* 3R-LaCuO<sub>2</sub>, neutral missing Cu atom (VCu), under -1.5% of biaxial strain in the (0001) plane (on the ordered crystal's own axes), 28-atom cell: DFT-r2SCAN total magnetic moment per cell 1 Bohr magnetons, largest on-site spin moment 0.101 Bohr magnetons
* InI, (001)-cut slab, about 12 Å thick, with Tl for the outermost In: HSEsol calculated bandgap 2.01 eV